Computed values

[r2SCAN+rVV10, from the optical spectrum] Ag2Ca3NaO6 [Cm, #8]: Drude plasma frequency = 3.10 eV
[r2SCAN, from the optical spectrum] Ir5Li16Lu6Na9 [P4/mmm, #123]: Drude plasma frequency = 4.21 eV
[r2SCAN, from the optical spectrum] BaPPt [P63/mmc, #194], wavelength: 633, thickness: 10: Drude plasma frequency = 4.63 eV
[r2SCAN, from the optical spectrum] CLuRu3 [Pm-3m, #221]: Drude plasma frequency = 4.49 eV
[r2SCAN, from the optical spectrum] AgH3Li4 [R-3m, #166]: Drude plasma frequency = 4.28 eV
[r2SCAN, from the optical spectrum] HfBr3 (hafnium(III) bromide) [P63/mcm, #193]: Drude plasma frequency = 2.66 eV
[r2SCAN+rVV10, from the optical spectrum] ZrI3 [P63/mcm]: Drude plasma frequency = 2.24 eV
[r2SCAN+rVV10, from the optical spectrum] 1T-PdSe2 [P-3m1]: Drude plasma frequency = 4.51 eV
[PBE, from the optical spectrum] CsPo4Tl [P4/mmm, #123], wavelength: 633, thickness: 10: Drude plasma frequency = 6.20 eV
[r2SCAN+rVV10, from the optical spectrum] HgS2Ta [Pmc21, #26]: Drude plasma frequency = 3.35 eV
[r2SCAN+rVV10, from the optical spectrum] BiS2Ta [P-6m2, #187]: Drude plasma frequency = 5.39 eV
[r2SCAN, from the optical spectrum] Mg2PtSb [F-43m, #216]: Drude plasma frequency = 5.47 eV